Q: What does LAK with a full core hole on r²SCAN geometries give for an O atom (neighbours Ga at 1.86 Å (which has 4 O), Zn at 1.94 Å (4 O), Zn at 2.06 Å (4 O), Zn at 2.09 Å (5 O); 2.32 Å from the defect) at an O vacancy (charge +2; the missing O was bonded to 1 In and 3 Zn; nearest metals Zn at 2.1 Å, In at 2.2 Å, Zn at 2.7 Å, Zn at 2.8 Å and Ga at 3.3 Å) in a-InGaZnO₄ (low density, 5.53 g/cc) (remark: such values missed their lab check; a learned potential made the glass)?
A: The shift in the O K-edge absorption threshold with respect to the same atom without the defect is 0.26 eV and the centre-of-gravity shift of the O K-edge absorption spectrum with respect to the same atom in the defect-free cell is -0.09 eV.

Q: What does r²SCAN with a full core hole give for an O atom (of a hydroxyl; neighbours In at 2.11 Å (which has 5 O), In at 2.15 Å (5 O); H at 0.990 Å; 0.99 Å from the defect) at interstitial H (charge +1; as a hydroxyl; nearest metals In at 2.6 Å, In at 2.6 Å, In at 2.7 Å, In at 3.2 Å and In at 3.5 Å) in amorphous In-Ga-Zn oxide (In:Ga:Zn = 4:1:1) (remark: such values missed their lab check; a learned potential made the glass; the structure isn't a minimum in HSE06)?
A: The shift in the O K-edge absorption threshold with respect to the same atom without the defect is 1.68 eV and the centre-of-gravity shift of the O K-edge absorption spectrum with respect to the same atom in the defect-free cell is 1.11 eV.

Q: What does r²SCAN with a full core hole give for an O atom (of a hydroxyl; neighbours Ga at 1.92 Å (which has 4 O), Ga at 1.93 Å (5 O); H at 0.968 Å; 0.97 Å from the defect) at interstitial H (charge +1; as a hydroxyl; nearest metals Ga at 2.5 Å, Ga at 2.6 Å, Ga at 2.9 Å, Ga at 3.0 Å and Ga at 3.3 Å) in a-Ga₂O₃ (remark: such values missed their lab check; a learned potential made the glass)?
A: The shift in the O K-edge absorption threshold with respect to the same atom without the defect is 1.98 eV and the centre-of-gravity shift of the O K-edge absorption spectrum with respect to the same atom in the defect-free cell is 0.81 eV.

Task: estimate the r²SCAN with half a core hole result for an O atom (neighbours Zn at 1.89 Å (which has 4 O), Zn at 1.99 Å (5 O), In at 2.15 Å (5 O), In at 2.39 Å (4 O); 3.57 Å from the defect) at an O vacancy (charge 0; the missing O was bonded to 2 In and 1 Ga; nearest metals In at 1.7 Å, In at 1.9 Å, Ga at 2.3 Å, In at 3.3 Å and In at 3.7 Å) in amorphous phase of In-Ga-Zn-O with 3:1:2 cation stoichiometry (remark: such values missed their lab check; a learned potential made the glass; it may ionize in a larger cell).
Answer: shift in the O K-edge absorption threshold with respect to the same atom without the defect 0.01 eV and centre-of-gravity shift of the O K-edge absorption spectrum with respect to the same atom in the defect-free cell 0.02 eV

Task: estimate the r²SCAN with a full core hole result for an O atom (of a hydroxyl; neighbours In at 2.09 Å (which has 6 O), In at 2.15 Å (6 O); H at 1.002 Å; 1.0 Å from the defect) at interstitial H (charge +1; as a hydroxyl; nearest metals In at 2.5 Å, In at 2.5 Å, In at 3.0 Å, In at 3.0 Å and In at 3.0 Å) in amorphous phase of In-Ga-Zn-O with 5:1:3 cation stoichiometry (remark: such values missed their lab check; a learned potential made the glass).
Answer: shift in the O K-edge absorption threshold with respect to the same atom without the defect 1.64 eV and centre-of-gravity shift of the O K-edge absorption spectrum with respect to the same atom in the defect-free cell 1.26 eV

Task: estimate the LAK with a full core hole on r²SCAN geometries result for an O atom (of a hydroxyl; neighbours Zn at 2.14 Å (which has 5 O), In at 2.18 Å (6 O), In at 2.37 Å (6 O); H at 0.967 Å; 0.97 Å from the defect) at interstitial H (charge +1; as a hydroxyl; nearest metals Zn at 2.5 Å, Zn at 2.6 Å, In at 2.7 Å, In at 2.8 Å and Ga at 2.9 Å) in amorphous In-Ga-Zn oxide (In:Ga:Zn = 1:1:2) (remark: such values missed their lab check; a learned potential made the glass; includes a lasting rearrangement of the glass).
Answer: shift in the O K-edge absorption threshold with respect to the same atom without the defect 1.58 eV and centre-of-gravity shift of the O K-edge absorption spectrum with respect to the same atom in the defect-free cell 1.01 eV

Q: What does LAK with a full core hole on r²SCAN geometries give for an O atom (neighbours Zn at 2.00 Å (which has 5 O), In at 2.10 Å (4 O), In at 2.30 Å (5 O), In at 2.31 Å (5 O); 2.6 Å from the defect) at an O vacancy (charge 0; the missing O was bonded to 1 In, 1 Ga and 1 Zn; nearest metals Ga at 1.6 Å, Zn at 1.7 Å, In at 2.3 Å, In at 3.0 Å and Zn at 3.1 Å) in amorphous phase of In-Ga-Zn-O with 4:2:3 cation stoichiometry (remark: such values missed their lab check; a learned potential made the glass)?
A: The shift in the O K-edge absorption threshold with respect to the same atom without the defect is -0.65 eV and the centre-of-gravity shift of the O K-edge absorption spectrum with respect to the same atom in the defect-free cell is -0.15 eV.

Task: estimate the LAK with a full core hole on r²SCAN geometries result for the O atom (of those within 4 Å) whose 1s level changes most at an O vacancy (charge +2) in amorphous InGaO_x (In/Ga = 1/1) (remark: such values missed their lab check; a learned potential made the glass; some sites include a lasting rearrangement of the glass).
Answer: O K-edge XAS onset shift vs. the same atom without the defect (mean of 16 sites) -0.19 eV, displacement of the oxygen K-edge absorption threshold energy from the same atom's defect-free value, minimum over 16 sites -1.14 eV, ΔE_onset (O K-edge XAS, same atom with defect minus without, max over 16 sites) 0.38 eV, O K-edge onset shift std. dev. (1σ, 16 sites) 0.39 eV, O K-edge XANES onset energy shift with respect to the same atom in the defect-free host, averaged over the 4 sites where the absorber is bonded to 2 In and 1 Ga -0.45 eV and O K-edge XANES onset energy shift with respect to the same atom in the defect-free host, averaged over the 6 sites where the absorber is bonded to 1 In and 2 Ga -0.19 eV

Task: estimate the r²SCAN with half a core hole result for an O atom (neighbours Zn at 1.87 Å (which has 4 O), Zn at 1.89 Å (4 O), Zn at 1.89 Å (5 O); 1.98 Å from the defect) at an O vacancy (charge +2; the missing O was bonded to 1 Ga and 3 Zn; nearest metals Zn at 1.8 Å, Zn at 2.3 Å, Zn at 2.3 Å, Ga at 2.3 Å and Ga at 3.2 Å) in amorphous phase of In-Ga-Zn-O with 1:1:4 cation stoichiometry (remark: such values missed their lab check; a learned potential made the glass; includes a lasting rearrangement of the glass).
Answer: shift in the O K-edge absorption threshold with respect to the same atom without the defect -0.30 eV and centre-of-gravity shift of the O K-edge absorption spectrum with respect to the same atom in the defect-free cell -0.12 eV

Task: estimate the r²SCAN with half a core hole result for an O atom (of a hydroxyl; neighbours In at 2.08 Å (which has 5 O), In at 2.13 Å (6 O); H at 0.970 Å; 0.97 Å from the defect) at interstitial H (charge +1; as a hydroxyl; nearest metals In at 2.5 Å, In at 2.7 Å, Ga at 2.7 Å, In at 2.8 Å and In at 2.9 Å) in amorphous In-Ga-Zn oxide (In:Ga:Zn = 10:1:1) (remark: such values missed their lab check; a learned potential made the glass; includes a lasting rearrangement of the glass).
Answer: shift in the O K-edge absorption threshold with respect to the same atom without the defect 2.21 eV and centre-of-gravity shift of the O K-edge absorption spectrum with respect to the same atom in the defect-free cell 1.51 eV

Task: estimate the r²SCAN with half a core hole result for an O atom (neighbours Ga at 1.83 Å (which has 4 O), In at 2.09 Å (5 O), In at 2.15 Å (5 O); 3.02 Å from the defect) at an O vacancy (charge 0; the missing O was bonded to 3 In and 1 Ga; nearest metals Ga at 1.5 Å, In at 1.8 Å, In at 2.4 Å, In at 3.3 Å and Ga at 3.3 Å) in amorphous InGaO_x (In/Ga = 3/1) (remark: such values missed their lab check; a learned potential made the glass).
Answer: shift in the O K-edge absorption threshold with respect to the same atom without the defect -0.69 eV and centre-of-gravity shift of the O K-edge absorption spectrum with respect to the same atom in the defect-free cell -0.09 eV

Task: estimate the LAK with a full core hole on r²SCAN geometries result for an O atom (of a hydroxyl; neighbours Ga at 1.85 Å (which has 5 O), Ga at 2.04 Å (5 O); H at 0.982 Å; 0.98 Å from the defect) at interstitial H (charge +1; as a hydroxyl; nearest metals Zn at 2.4 Å, Ga at 2.4 Å, Ga at 2.5 Å, Ga at 2.5 Å and Zn at 2.6 Å) in amorphous phase of In-Ga-Zn-O with 1:3:6 cation stoichiometry (remark: such values missed their lab check; a learned potential made the glass; includes a lasting rearrangement of the glass).
Answer: shift in the O K-edge absorption threshold with respect to the same atom without the defect 2.30 eV and centre-of-gravity shift of the O K-edge absorption spectrum with respect to the same atom in the defect-free cell 0.98 eV

Task: estimate the r²SCAN with half a core hole result for an O atom (of a hydroxyl; neighbours In at 2.12 Å (which has 6 O), Zn at 2.15 Å (5 O), In at 2.34 Å (6 O); H at 1.005 Å; 1.0 Å from the defect) at interstitial H (charge +1; as a hydroxyl; nearest metals In at 2.5 Å, In at 2.7 Å, In at 2.8 Å, Zn at 2.8 Å and In at 2.9 Å) in amorphous In-Ga-Zn oxide (In:Ga:Zn = 2:1:2) (remark: such values missed their lab check; a learned potential made the glass; includes a lasting rearrangement of the glass).
Answer: shift in the O K-edge absorption threshold with respect to the same atom without the defect 1.65 eV and centre-of-gravity shift of the O K-edge absorption spectrum with respect to the same atom in the defect-free cell 1.85 eV

Task: estimate the r²SCAN with a full core hole result for an O atom (neighbours Ga at 1.87 Å (which has 4 O), In at 2.20 Å (5 O), In at 2.26 Å (3 O), In at 2.43 Å (6 O); 3.08 Å from the defect) at an O vacancy (charge 0; the missing O was bonded to 2 In and 1 Zn; nearest metals In at 1.3 Å, In at 2.2 Å, Zn at 2.8 Å, Ga at 3.2 Å and In at 3.5 Å) in amorphous phase of In-Ga-Zn-O with 3:1:1 cation stoichiometry (remark: such values missed their lab check; a learned potential made the glass; includes a lasting rearrangement of the glass).
Answer: shift in the O K-edge absorption threshold with respect to the same atom without the defect -0.24 eV and centre-of-gravity shift of the O K-edge absorption spectrum with respect to the same atom in the defect-free cell -0.64 eV

Q: What does r²SCAN with a full core hole give for an O atom (neighbours Zn at 1.87 Å (which has 3 O), Zn at 2.00 Å (5 O), Zn at 2.01 Å (4 O), In at 2.26 Å (6 O); 3.16 Å from the defect) at an O vacancy (charge 0; the missing O was bonded to 1 In and 3 Zn; nearest metals Zn at 1.7 Å, Zn at 1.8 Å, In at 2.0 Å, Zn at 2.4 Å and In at 3.3 Å) in amorphous InZnO_x (In/Zn = 1/3) (remark: such values missed their lab check; a learned potential made the glass)?
A: The shift in the O K-edge absorption threshold with respect to the same atom without the defect is -0.47 eV and the centre-of-gravity shift of the O K-edge absorption spectrum with respect to the same atom in the defect-free cell is 0.12 eV.

Task: estimate the LAK with a full core hole on r²SCAN geometries result for an O atom (neighbours Ga at 1.84 Å (which has 3 O), In at 2.13 Å (6 O), In at 2.15 Å (6 O); 3.07 Å from the defect) at an O vacancy (charge 0; the missing O was bonded to 1 In, 1 Ga and 1 Zn; nearest metals Zn at 1.5 Å, Ga at 1.7 Å, In at 2.1 Å, Ga at 2.9 Å and Zn at 3.5 Å) in amorphous In-Ga-Zn oxide (In:Ga:Zn = 2:1:1) (remark: such values missed their lab check; a learned potential made the glass).
Answer: shift in the O K-edge absorption threshold with respect to the same atom without the defect -0.41 eV and centre-of-gravity shift of the O K-edge absorption spectrum with respect to the same atom in the defect-free cell 0.12 eV

Task: estimate the LAK with a full core hole on r²SCAN geometries result for an O atom (neighbours Zn at 1.94 Å (which has 5 O), In at 2.04 Å (6 O), In at 2.18 Å (4 O); 3.98 Å from the defect) at an O vacancy (charge 0; the missing O was bonded to 2 In, 1 Ga and 1 Zn; nearest metals Ga at 1.6 Å, In at 1.8 Å, Zn at 2.3 Å, In at 2.7 Å and In at 3.5 Å) in amorphous In-Ga-Zn oxide (In:Ga:Zn = 5:1:6) (remark: such values missed their lab check; a learned potential made the glass).
Answer: shift in the O K-edge absorption threshold with respect to the same atom without the defect -0.10 eV and centre-of-gravity shift of the O K-edge absorption spectrum with respect to the same atom in the defect-free cell 0.06 eV

Task: estimate the LAK with a full core hole on r²SCAN geometries result for an O atom (of a hydroxyl; neighbours In at 2.18 Å (which has 6 O), In at 2.18 Å (5 O), In at 2.57 Å (6 O); H at 0.970 Å; 0.97 Å from the defect) at interstitial H (charge +1; as a hydroxyl; nearest metals In at 2.6 Å, In at 2.6 Å, In at 2.8 Å, In at 2.8 Å and In at 3.5 Å) in a-In₂O₃ (remark: such values missed their lab check; a learned potential made the glass).
Answer: shift in the O K-edge absorption threshold with respect to the same atom without the defect 2.39 eV and centre-of-gravity shift of the O K-edge absorption spectrum with respect to the same atom in the defect-free cell 0.65 eV

Task: estimate the r²SCAN with half a core hole result for an O atom (neighbours Ga at 1.88 Å (which has 4 O), Ga at 1.94 Å (4 O), In at 2.16 Å (5 O), Zn at 2.29 Å (4 O); 2.33 Å from the defect) at an O vacancy (charge +2; the missing O was bonded to 2 Ga and 1 Zn; nearest metals Zn at 2.2 Å, Ga at 2.3 Å, Ga at 2.3 Å, Ga at 3.0 Å and Ga at 3.2 Å) in amorphous phase of In-Ga-Zn-O with 1:2:1 cation stoichiometry (remark: such values missed their lab check; a learned potential made the glass).
Answer: shift in the O K-edge absorption threshold with respect to the same atom without the defect -0.07 eV and centre-of-gravity shift of the O K-edge absorption spectrum with respect to the same atom in the defect-free cell -0.47 eV